Computed values

compound; symmetry; case; method; remark; result
BaI2; P31m; neutral I vacancy (4-fold site), 27-atom cell; DFT-PBEsol; -; "total magnetization of the cell 1.002 Bohr magnetons; maximum local spin moment 0.027 Bohr magnetons"
HfGe2N4; R3m; neutral hafnium monovacancy (V_Hf) (4-fold site), supercell size: 28 atoms; WC; doubtful: the moment doesn't fit the electron count, so bands are partly filled on this k-mesh; "total magnetization of the cell 2.376 Bohr magnetons; maximum local spin moment 0.606 Bohr magnetons"
Ag2O3; Fdd2; neutral silver monovacancy (V_Ag), supercell size: 30 atoms; DFT-PBE; -; "total magnetization of the cell 3 Bohr magnetons; maximum local spin moment 0.892 Bohr magnetons"
Cu2ZnHfS4; I-4; neutral Cu-on-Hf antisite, 32-atom cell; DFT-PBEsol; doubtful; "total magnetization of the cell 0.243 Bohr magnetons; maximum local spin moment 0.032 Bohr magnetons"
K2NaInP2; C2/c; magnesium replacing indium (Mg_In), 1 out of 4; DFT-PBE; doubtful: the moment doesn't fit the electron count, so bands are partly filled on this k-mesh; "total magnetization of the cell 0.606 Bohr magnetons; maximum local spin moment 0.045 Bohr magnetons"
Li2ZrTeO6; R3; lead replacing lithium (Pb_Li) (site 2 of 2), dopant: Pb, 25%; DFT-PBE; doubtful; "total magnetization of the cell 0.416 Bohr magnetons; maximum local spin moment 0.078 Bohr magnetons"
rhombohedral Sb2Se3; -; neutral selenium monovacancy (V_Se) (6-fold site), supercell size: 35 atoms; DFT-HSE06; doubtful; total magnetization of the cell 0.000 Bohr magnetons
Ga3Al2As4Sb; Cm; neutral antimony antisite on the gallium site (Sb_Ga) (site 1 of 3), supercell size: 30 atoms; DFT-r2SCAN; doubtful; "total magnetization of the cell 0.222 Bohr magnetons; maximum local spin moment 0.029 Bohr magnetons"